First-principles data

Formula	Space group	Case	measured	Functional	Shear modulus [GPa]	Elastic modulus [GPa]
Zn3NiS4	Pm-3m	-	-	r2SCAN	60	150
willemite-II Si3N4	I-43d	-	Si3N4 (phase not stated): shear modulus = 123 GPa (ceramic, hot-pressed), Young's modulus = 310 GPa (bulk ball)	PBE	148	372
Hf3In	R3m	-	-	r2SCAN	34	92
Co17VO24	P-3m1	-	-	r2SCAN+U	84	223
LaLuF6	Pmn21	-	-	r2SCAN	44	115
Be3SbN3	P-3	-	-	r2SCAN+rVV10	45	104
BaRu2Sb2	I4/mmm	non-spin-polarized	-	r2SCAN	35	88
lutetium(III) sulfide	Pnma	-	-	PBE	43	110
K2Tl8Se5	C2	-	-	r2SCAN+rVV10	10.9	27.2
LuSbO4	P2/c	-	-	r2SCAN	70	179
vanadium(III) oxyfluoride	P21/c	-	-	PBE	63	167
kesterite CZGSe	-	-	-	r2SCAN+rVV10	30	80